DFT results

According to LDA, Si<sub>P</sub> (site 1 of 4) in ordered AlP<sub>0.625</sub>Sb<sub>0.375</sub> (Amm2) (1/20 substitution) has a substitution energy of 1.87 eV.
According to PBEsol+U, Al substituting for Cu in CuPbF6 (P-1) (1 in 4) (remark: doubtful) has a calculated maximum bandgap in the neighbourhood of the Fermi energy of 0.817 eV.
According to TPSS, neutral V<sub>P</sub> in filled skutterudite ThFe<sub>4</sub>P<sub>12</sub> (34-atom supercell, referenced to the pure elements) (remark: doubtful: it includes the strain energy of another functional's geometry) has a ΔE<sub>f</sub> of 3.86 eV.
According to HSE06, Pd substituting for Co in TiTaRuCo (Pmmm) (1 in 8) has an average DOS within approximately ±0.4 eV of the Fermi level of 0.335 states/eV per atom, a spin polarisation in the vicinity of the Fermi level of 24.72 %, a net magnetic moment of the simulation cell (spin only) of 14.75 Bohr magnetons and a maximum atom-resolved spin moment of 1.880 Bohr magnetons.
At the r²SCAN level, MgLaRu (P31m) shows an average DOS within approximately ±0.4 eV of the Fermi level of 0.558 states/eV per atom.
According to rVV10, ZrSnS4 (P21/m) has a calculated energy band gap of 0.71 eV.
According to r²SCAN, the (0 0 1) facet of PaCl<sub>4</sub> (I4<sub>1</sub>/amd) (13.1 Å slab) has a magnetic moment of 0.20 μB/atom.
According to HSE06, Y<sub>Sc</sub> in rock-salt ScN (1/27 substitution) has a calculated maximum bandgap in the neighbourhood of the Fermi energy of 0.912 eV and a calculated energy gap between occupied and unoccupied states of 0.912 eV. When undoped ScN (Fm-3m) is measured, the band gap is 0.9 eV.
At the r²SCAN level, the (0 0 1) facet of Ba<sub>2</sub>MoO<sub>4</sub> (I4/mmm) (20.2 Å slab) shows a surface energy γ of 0.50 J/m2.
At the r²SCAN level, the (11-20) facet of BaAgBi (P-6m2) (7.3 Å slab) shows a calculated energy band gap of 0.00 eV.
According to HSE06, Nb<sub>4</sub>PtRh<sub>11</sub> (I4/mmm) (remark: doubtful: the average over energy may be far from the value at the Fermi level itself, and can even change the other way) has an average DOS within approximately ±0.4 eV of the Fermi level of 0.416 states/eV per atom.
At the r²SCAN level, the (1 1 0) facet of Pb<sub>6</sub>S<sub>5</sub>Te (P2/m) (3.7 Å slab) shows an electron affinity of 3.51 eV.
At the PBEsol level, the (11-20) facet of TaWMo<sub>2</sub>C<sub>4</sub> (P3m1) (5.8 Å slab) shows a surface energy γ of 3.64 J/m2.
According to PBEsol, Y<sub>2</sub>HfC<sub>3</sub> (C2/m) has a V/N of 14.5 Å³ per atom.
At the r²SCAN+SOC level, the (1 0 0) facet of TaRh<sub>2</sub>Zn (I4/mmm) (8.1 Å slab) shows a work function of 4.64 eV.
At the LDA level, Ca<sub>4</sub>PBr<sub>5</sub> (C2/m) shows a CBM effective mass of 0.56 m_0.
According to HSE06, neutral Hf<sub>Pt</sub> (site 2 of 4) in HfPt<sub>9</sub>Sn<sub>2</sub> (P4/mmm) (supercell of 24 atoms) has an average DOS within approximately ±0.4 eV of the Fermi level of 0.260 states/eV per atom.
According to AM05, Ge substituting for B (6-fold site) in α-B (R-3m) (1 in 48) (remark: doubtful: it includes the strain energy of another functional's geometry) has a substitution energy of 4.40 eV.
According to HSE06, the (0 1 0) facet of CaAl<sub>2</sub>O<sub>4</sub> (P2<sub>1</sub>/m) (7.5 Å slab) has a surface energy γ of 0.98 J/m2.
At the r²SCAN level, PtS (Fm-3m) shows an average DOS within approximately ±0.4 eV of the Fermi level of 0.442 states/eV per atom, an isotropic shear modulus μ (Hill approximation) of 39.85 GPa, a Young's modulus (Voigt–Reuss–Hill average) of 110.8 GPa, a C<sub>11</sub> of 284.4 GPa, a C<sub>12</sub> of 109.2 GPa and a C<sub>44</sub> of 22.03 GPa.
At the HSE06 level, Br<sub>Se</sub> in CuIn<sub>2</sub>AsSe<sub>2</sub> (I-4m2) (1/10 substitution) shows a calculated maximum bandgap in the neighbourhood of the Fermi energy of 0.411 eV and a calculated energy gap between occupied and unoccupied states of 0.000 eV.
At the LDA level, Ni<sub>Cu</sub> (site 1 of 2) in Pt<sub>3</sub>Cu<sub>4</sub> (R3) (1/16 substitution) shows an average DOS within approximately ±0.4 eV of the Fermi level of 0.762 states/eV per atom.
At the LDA level, LaCuZnGa<sub>2</sub> (I-4m2) shows an average DOS within approximately ±0.2 eV of the Fermi level of 0.411 states/eV per atom.
According to r²SCAN, the (0 1 0) facet of TaRu<sub>3</sub>Co<sub>2</sub>Al<sub>4</sub> (Amm2) (6.3 Å slab) has an average DOS within approximately ±0.2 eV of the Fermi level of 0.543 states/eV per atom, a spin polarisation in the vicinity of the Fermi level of 3.26 % and a maximum atom-resolved spin moment of 1.380 Bohr magnetons.
According to PBEsol, Ti<sub>Mn</sub> in MnCoPd<sub>3</sub>Ni<sub>3</sub> (P4mm) (1/4 substitution) has an average DOS within approximately ±0.4 eV of the Fermi level of 1.163 states/eV per atom, a spin polarisation in the vicinity of the Fermi level of -47.73 %, a net magnetic moment of the simulation cell (spin only) of 27.5 Bohr magnetons and a maximum atom-resolved spin moment of 3.459 Bohr magnetons.
According to r²SCAN+SOC, Pd substituting for Si in Hf3Si2 (P4/mbm) (1 in 12) (remark: doubtful: it includes the strain energy of another functional's geometry) has a substitution energy of 1.30 eV.
At the r²SCANh level, neutral V<sub>O</sub> in SrFeO<sub>6</sub>I (P312) (supercell of 27 atoms) (remark: not the ground state) shows a calculated maximum bandgap in the neighbourhood of the Fermi energy of 2.377 eV, a calculated energy gap between occupied and unoccupied states of 2.377 eV, a net magnetic moment of the simulation cell (spin only) of 15 Bohr magnetons and a maximum atom-resolved spin moment of 4.097 Bohr magnetons.
According to HSE06, the (100) surface of SrAg2SbAs (P4/nmm) (6.9 Å film) has a work function of 4.36 eV.
According to r²SCAN, neutral Au<sub>Sc</sub> (next to 6 Au, 2 Pt and 6 Sc) in Sc<sub>4</sub>PtAu<sub>3</sub> (Pmmm) (32-atom supercell, referenced to the pure elements) has a ΔE<sub>f</sub> of 0.22 eV.
According to HSE06+D3, a sheet of BiRhBr<sub>6</sub> (C2) (1-layer) has an ionization potential (IP) of 7.25 eV.
At the PET-MAD-S 1.6 (machine-learned potential) level, ZrTa<sub>2</sub>WC<sub>4</sub> (I-4m2) shows a bulk modulus B of 271 GPa.
According to LDA, Sn substituting for Ti in CaTi2O4 (Cmcm) (1 in 12) has an average DOS within approximately ±0.4 eV of the Fermi level of 0.421 states/eV per atom.